Computed values

With r2SCAN on r2SCAN+rVV10 geometries, we obtain for a surface Al atom (bonded to 3 O, and to C of the adsorbate; 0.4 Å above the adsorbate-free surface's top heavy atom; one of 3 alike) beside intact adsorbed AlMe3 on clean (0001)-oriented α-Al2O3 surface (adsorbate coverage of 0.73 per nm²) (remark: at best metastable, as a reacted form is lower) a Bader charge of Al (ground state) of 2.46 e and a Bader charge of Al (with the core hole, counting its charge) of 2.85 e.